DFT results

Formula	Symmetry	Functional	Result
NiRhAs	Pnma	r2SCAN	shortest Ni–As bond length 2.28 Å; shortest Rh–As bond length 2.45 Å
Tl2ZnSe4	I-4	r²SCAN+rVV10	shortest Zn–Se bond length 2.46 Å; shortest Tl–Se bond length 2.67 Å